Computed values

Q: What does PBEsol give for Sc2Ga3AlN6 (space group Cm)?
A: The mean interatomic distance between scandium and its 4 nearest neighbouring atoms is 2.053 Å.

Q: What does PBE give for YScIn2Al8N12 (space group Cm)?
A: The mean interatomic distance between scandium and its 4 nearest neighbouring atoms is 2.154 Å and the mean interatomic distance between yttrium and its 4 nearest neighbouring atoms is 2.268 Å.